{"formula": "SrCaAs2", "sg": "#187", "xc": "SCAN", "volume [Å3/atom]": 29}
{"formula": "Zn4SeS3F4", "sg": "#1", "xc": "GGA-PBEsol", "formation enthalpy [eV/atom]": -1.3}
{"formula": "Cd4Zn3S6Se", "sg": "R3m", "case": "+0.5% biaxial strain in the (0001) plane", "xc": "HSE", "volume [Å3/atom]": 24}
{"formula": "CdMg2S2Se", "sg": "#160", "xc": "HISS", "lowest zone-center optical phonon frequency (negative if imaginary) [cm-1]": 49.73}
{"formula": "MnNbPt2", "sg": "#123", "xc": "PET-OMat-S (machine-learned potential)", "lowest zone-center optical phonon frequency (negative if imaginary) [cm-1]": 82.59}
{"formula": "KCaSb", "sg": "P4/nmm", "xc": "HSE", "computed E_g (direct) [eV]": 2.306, "median energy of optical excitations [eV]": 4.112}
{"formula": "HfNb2Mo3", "sg": "Cmmm", "case": "on the lattice of TiNb2Mo3", "xc": "r²SCAN", "average nearest-neighbor distance [Å]": 2.739, "average distance from the Hf site to its 8 nearest neighbors [Å]": 2.793}
{"formula": "Sr2Ru4Si2AsP", "sg": "#38", "case": "ε_[010] = -3%, uniaxial", "xc": "r²SCAN", "computed bandgap [eV]": 0.0}
{"formula": "Cs2MgI3Cl", "sg": "Immm", "xc": "GGA-PBEsol", "orientationally averaged electronic relative permittivity ε_r,∞": 3.400, "isotropically averaged refractive index n(λ → ∞)": 1.844}
{"formula": "Ba5Ta4O15", "sg": "#164", "case": "+1.6% uniaxial deformation along [1-100], cell otherwise fixed", "xc": "r²SCAN", "remark": "without LO-TO splitting", "highest-frequency Γ mode without LO–TO splitting [cm-1]": 854}
{"formula": "V2Pd8NiRu", "sg": "#12", "case": "+2.4% uniaxial deformation along [010], cell otherwise fixed", "xc": "PET-OMat-S (machine-learned potential)", "energy difference ΔE with respect to the unstrained lattice [meV per atom]": 6.926, "uniaxial stress (+ tensile, − compressive) [GPa]": 6.138}
{"formula": "YZn2Ge", "sg": "#123", "case": "ε_biax = +0.8% in the (001) plane", "xc": "SCAN+rVV10", "computed bandgap [eV]": 0.0}